Simulation summary

IrMn₂Si (I-4m2)
functional: r2SCAN meta-GGA
density: 10.38 g/cm³
cohesive energy: 5.03 eV/atom
states at Fermi level: 0.461 per eV per atom

Ta2B2C (P-6m2)
functional: r2SCAN meta-GGA
density: 13.09 g/cm³
energy above competing phases: 10 meV/atom
cohesive energy: 7.90 eV/atom
states at Fermi level: 0.08 per eV per atom

Li2PtS3 (C2/m)
functional: r²SCANh
theoretical band gap: 2.04 eV

CoS₆TiW₂ (Cmcm)
functional: r²SCAN+rVV10
volume: 17.0 Å³/atom

Al₄LaSi₃ (R-3)
functional: r2SCAN meta-GGA
net magnetic moment: 0.00 μB/atom

AlB₂FeRh₄Sc₂ (P4/mmm)
functional: r2SCAN meta-GGA
density: 7.27 g/cm³
energy above competing phases: 326 meV/atom
cohesive energy: 5.64 eV/atom
states at Fermi level: 0.38 per eV per atom

indium vanadate (Cmmm)
functional: r2SCAN meta-GGA
density: 5.66 g/cm³
energy above competing phases: 194 meV/atom
cohesive energy: 5.14 eV/atom
measured: InVO4 (phase not stated): density = 4.61 g/cm³ (crystalline phase)

Sb2SiS5 (P2/c)
functional: r²SCAN+rVV10
volume: 26.9 Å³/atom

AlN₅Ni₂Zr₂ (Cm)
functional: r2SCAN meta-GGA
formation energy: -1.01 eV/atom

Ba₃Fe₂GeO₅PSc₂ (I4mm)
functional: r2SCAN meta-GGA
volume: 17.4 Å³/atom

Ba₄Gd₃O₁₅Y₅ (Pm)
functional: HSE06 hybrid DFT
theoretical least direct gap: 0.85 eV

AgGe₄Mn₅ (Pmm2)
functional: r2SCAN meta-GGA
theoretical band gap: 0.00 eV

AlCu (P2₁3)
functional: DFT (PBEsol)
net magnetic moment: 0.00 μB/atom

CrIrSi2 (P21/c)
functional: r2SCAN meta-GGA
largest atomic moment: 1.83 μB
lead of parallel spins over the best other order: -45 meV per magnetic atom

AlFeH₆Na(210) slab (F-43m), spin polarisation off
functional: r2SCAN meta-GGA
surface energy: 0.64 J/m2

germanium (P2₁)
functional: HSE06 hybrid DFT
theoretical band gap: 0.29 eV

BaC (Amm2)
functional: r²SCAN+rVV10
largest atomic moment: 0.08 μB
magnetisation: 0.00 T
size of the spin polarisation at Fermi level: 0.00 %

germanium monoxide (P2₁/c)
functional: r²SCAN+rVV10
density: 4.82 g/cm³
energy above competing phases: 155 meV/atom
cohesive energy: 4.73 eV/atom

BaS₆Sb₂Sn (C2/c)
functional: r2SCAN meta-GGA
formation energy: -0.72 eV/atom

Cu₆O₄Zn (I222)
functional: r²SCAN+U+rVV10
shear modulus: 15 GPa
Young's modulus: 43 GPa

Al₄Mo₆O₁₅ (R-3c)
functional: derived from the RPA on the spins' coupling (on r²SCAN+U's orbitals)
lead of the best antiparallel order over parallel spins by the RPA: 793 meV per magnetic atom

Hf₂NiTe₂(0001) slab (P-3m1), spin polarisation off
functional: r²SCAN+rVV10
work function: 5.10 eV

GePdS₆Sb₂ (R-3m)
functional: r²SCAN+rVV10
volume: 21.1 Å³/atom

Cr₅La₅O₁₄ (C2/c)
functional: r²SCAN+U
bulk modulus: 166 GPa